Simulation summary

amorphous SiO₂ with 4.1 OH/nm², reaction [C2H2N3]* + HfCl4 → Cl* + [C2H2N3]HfCl3 at a full inhibitor layer of 1,2,4-triazole (bound by triazole + OH* → C2H2N3* + H2O; 3.4 per nm²), supercell area 1.45 nm², p_gas = 10 Pa by transition-state theory on ωB97M-V//r2SCAN+rVV10 (remark: not checked against measurements; one patch of a glass that a learned potential made; the slab has a lower form; with estimated vibrations) -> Arrhenius activation energy of desorption of the gaseous product (250 °C) 0.97 eV, log10 of the rate constant of desorption of the gaseous product in s⁻¹ (250 °C) 9.8